DFT results

(01-12) Cs₄Dy₃BiSe₂S₆ surface (#166) by r²SCAN -> surface energy 0.31 J/m2
SiB₂O₅ (#55) by r²SCAN -> bulk modulus 272 GPa
LuHf3Be4Ge4 (Fmm2) by r²SCAN -> magnetic moment 0.00 μB/atom
perovskite MnVO₃ (#62) by r²SCAN+U -> calculated least direct gap 0.42 eV